{"formula": "In3Cd2Co2Sc4", "sg": "P2/m, No. 10", "xc": "r2SCAN+DMFT at 600 K with a fixed double counting, paramagnetic, with an assumed rate for phonons", "remark": "with mostly assumed scattering", "dc resistivity ρ at T = 600 K (DMFT) [micro-ohm cm]": 44, "paramagnetic DMFT Seebeck coefficient at 600 K [uV/K]": -4}
{"formula": "Co20CrTa2B6", "sg": "Fm-3m, No. 225", "case": "double counting: fixed, bands: r2scan, kelvin: 600", "xc": "r2SCAN+DMFT at 600 K with a fixed double counting, paramagnetic, with an assumed rate for phonons", "dc resistivity ρ at T = 600 K (DMFT) [micro-ohm cm]": 89}
{"formula": "AlFe3", "sg": "I4/mmm, No. 139", "case": "double counting: fixed, bands: r2scan, kelvin: 600", "xc": "r2SCAN+DMFT at 600 K with a fixed double counting, paramagnetic, with an assumed rate for phonons", "dc resistivity ρ at T = 600 K (DMFT) [micro-ohm cm]": 171, "paramagnetic DMFT Seebeck coefficient at 600 K [uV/K]": -14}
{"formula": "Mn4KGeAs2", "sg": "P4/mmm, No. 123", "case": "double counting: fixed, bands: r2scan, kelvin: 600", "xc": "r2SCAN+DMFT at 600 K with a fixed double counting, paramagnetic, with an assumed rate for phonons", "dc resistivity ρ at T = 600 K (DMFT) [micro-ohm cm]": 512, "paramagnetic DMFT Seebeck coefficient at 600 K [uV/K]": 4}
{"formula": "V2Co3Sn2", "sg": "P-4m2", "xc": "r2SCAN+DMFT at 600 K with a fixed double counting, paramagnetic, with an assumed rate for phonons", "remark": "with mostly assumed scattering", "dc resistivity ρ at T = 600 K (DMFT) [micro-ohm cm]": 273}
{"formula": "AlFe3LiSi3N8", "sg": "P-4, No. 81", "case": "double counting: fixed, bands: r2scan, kelvin: 600", "xc": "r2SCAN+DMFT at 600 K with a fixed double counting, paramagnetic, with an assumed rate for phonons", "dc resistivity ρ at T = 600 K (DMFT) [micro-ohm cm]": 2504, "paramagnetic DMFT Seebeck coefficient at 600 K [uV/K]": 11}
{"formula": "CaMnB4", "sg": "P4/mmm", "xc": "r2SCAN+DMFT at 600 K with a fixed double counting, paramagnetic, with an assumed rate for phonons", "dc resistivity ρ at T = 600 K (DMFT) [micro-ohm cm]": 142, "paramagnetic DMFT Seebeck coefficient at 600 K [uV/K]": 11}
{"formula": "NiMn5", "sg": "Amm2, No. 38", "xc": "r2SCAN+DMFT at 600 K with a fixed double counting, paramagnetic, with an assumed rate for phonons", "dc resistivity ρ at T = 600 K (DMFT) [micro-ohm cm]": 130, "DMFT Seebeck coefficient at 600 K [uV/K]": -1}
{"formula": "FeMnGe2", "sg": "P21, No. 4", "case": "double counting: fixed, bands: r2scan, kelvin: 600", "xc": "r2SCAN+DMFT at 600 K with a fixed double counting, paramagnetic, with an assumed rate for phonons", "dc resistivity ρ at T = 600 K (DMFT) [micro-ohm cm]": 237}
{"formula": "Pd3V", "sg": "P63/mmc, No. 194", "case": "double counting: fixed, bands: r2scan, kelvin: 600", "xc": "r2SCAN+DMFT at 600 K with a fixed double counting, paramagnetic, with an assumed rate for phonons", "dc resistivity ρ at T = 600 K (DMFT) [micro-ohm cm]": 101}
{"formula": "Ni12O13", "sg": "R-3, No. 148", "case": "double counting: following, bands: r2scan, kelvin: 600", "xc": "r2SCAN+DMFT at 600 K, paramagnetic, with an assumed rate for phonons", "dc resistivity ρ at T = 600 K (DMFT) [micro-ohm cm]": 366, "DMFT Seebeck coefficient at 600 K [uV/K]": 55}
{"formula": "Al3Ni2Mn", "sg": "Cmmm, No. 65", "xc": "r2SCAN+DMFT at 600 K with a fixed double counting, paramagnetic, with an assumed rate for phonons", "remark": "with mostly assumed scattering", "dc resistivity ρ at T = 600 K (DMFT) [micro-ohm cm]": 64}
{"formula": "Mn4Al3Si5", "sg": "P2", "case": "double counting: fixed, bands: r2scan, kelvin: 600", "xc": "r2SCAN+DMFT at 600 K with a fixed double counting, paramagnetic, with an assumed rate for phonons", "remark": "with mostly assumed scattering", "dc resistivity ρ at T = 600 K (DMFT) [micro-ohm cm]": 372, "DMFT Seebeck coefficient at 600 K [uV/K]": -92}
{"formula": "Pd2V", "sg": "Immm, No. 71", "case": "double counting: fixed, bands: r2scan, kelvin: 600", "xc": "r2SCAN+DMFT at 600 K with a fixed double counting, paramagnetic, with an assumed rate for phonons", "remark": "with mostly assumed scattering", "dc resistivity ρ at T = 600 K (DMFT) [micro-ohm cm]": 32, "DMFT Seebeck coefficient at 600 K [uV/K]": -2}
{"formula": "HfMnCo4Al2", "sg": "P4/mmm", "case": "double counting: fixed, bands: r2scan, kelvin: 600", "xc": "r2SCAN+DMFT at 600 K with a fixed double counting, paramagnetic, with an assumed rate for phonons", "remark": "with mostly assumed scattering", "dc resistivity ρ at T = 600 K (DMFT) [micro-ohm cm]": 179, "paramagnetic DMFT Seebeck coefficient at 600 K [uV/K]": -23}
{"formula": "FeSc3", "sg": "Cmcm, No. 63", "case": "double counting: fixed, bands: r2scan, kelvin: 600", "xc": "r2SCAN+DMFT at 600 K with a fixed double counting, paramagnetic, with an assumed rate for phonons", "remark": "with mostly assumed scattering", "dc resistivity ρ at T = 600 K (DMFT) [micro-ohm cm]": 113, "DMFT Seebeck coefficient at 600 K [uV/K]": 1}
{"formula": "NiCoMn6Th2P24", "sg": "R-3, No. 148", "case": "double counting: fixed, bands: r2scan, kelvin: 600", "xc": "r2SCAN+DMFT at 600 K with a fixed double counting, paramagnetic, with an assumed rate for phonons", "dc resistivity ρ at T = 600 K (DMFT) [micro-ohm cm]": 340}
{"formula": "Mn3Te", "sg": "P-1", "case": "double counting: fixed, bands: r2scan, kelvin: 600", "xc": "r2SCAN+DMFT at 600 K with a fixed double counting, paramagnetic, with an assumed rate for phonons", "dc resistivity ρ at T = 600 K (DMFT) [micro-ohm cm]": 282, "paramagnetic DMFT Seebeck coefficient at 600 K [uV/K]": -6}
{"formula": "half-Heusler CuMnSb", "case": "double counting: fixed, bands: r2scan, kelvin: 600", "xc": "r2SCAN+DMFT at 600 K with a fixed double counting, paramagnetic, with an assumed rate for phonons", "dc resistivity ρ at T = 600 K (DMFT) [micro-ohm cm]": 401, "DMFT Seebeck coefficient at 600 K [uV/K]": 23}
{"formula": "MnFe3", "sg": "Fm-3m", "case": "double counting: fixed, bands: r2scan, kelvin: 600", "xc": "r2SCAN+DMFT at 600 K with a fixed double counting, paramagnetic, with an assumed rate for phonons", "dc resistivity ρ at T = 600 K (DMFT) [micro-ohm cm]": 84, "DMFT Seebeck coefficient at 600 K [uV/K]": -2}
{"formula": "Cr3Al2Ge4", "sg": "I4/mmm", "xc": "r2SCAN+DMFT at 600 K with a fixed double counting, paramagnetic, with an assumed rate for phonons", "dc resistivity ρ at T = 600 K (DMFT) [micro-ohm cm]": 93, "DMFT Seebeck coefficient at 600 K [uV/K]": 3}
{"formula": "CoMn3ThP12", "sg": "R-3, No. 148", "case": "double counting: fixed, bands: r2scan, kelvin: 600", "xc": "r2SCAN+DMFT at 600 K with a fixed double counting, paramagnetic, with an assumed rate for phonons", "dc resistivity ρ at T = 600 K (DMFT) [micro-ohm cm]": 246}
{"formula": "Fe2CsAs2", "sg": "I4/mmm, No. 139", "case": "double counting: fixed, bands: r2scan, kelvin: 600", "xc": "r2SCAN+DMFT at 600 K with a fixed double counting, paramagnetic, with an assumed rate for phonons", "dc resistivity ρ at T = 600 K (DMFT) [micro-ohm cm]": 332}
{"formula": "CoAlO2", "sg": "R-3m", "case": "double counting: following, bands: r2scan, kelvin: 600", "xc": "r2SCAN+DMFT at 600 K, paramagnetic, with an assumed rate for phonons", "dc resistivity ρ at T = 600 K (DMFT) [micro-ohm cm]": 231, "DMFT Seebeck coefficient at 600 K [uV/K]": -1}